Calculations on a gain peak (mostly the antisymmetric C-H stretch of CH3 bonded to C) in the infrared difference spectrum (after less before, reacting groups only, field normal to the surface, 20 cm-1 line width) of the step Si-H* + Hf(NEtMe)4 → Si-Hf(NEtMe)3* + HNEtMe on Si(111) with a full monolayer of H in on-top sites (1.2 nm² supercell) with r²SCAN+rVV10 (remark: the product may have lower forms) yield a harmonic wavenumber of 3087 cm-1. Calculations on the band of the antisymmetric deformation of CH3 bonded to Si (6 modes per cell) at the reacting site after the step O-H* + SiMe3Cl → O-SiMe3* + HCl on SiO2 (amorphous, surface OH: 4.1 nm⁻²) (1.5 nm² supercell) with DFT-PBEsol (remark: such values missed their lab check in r2SCAN+rVV10; one small patch, and a learned potential made the glass; the product may have lower forms) yield a harmonic wavenumber (intensity-weighted mean) of 1395 cm-1.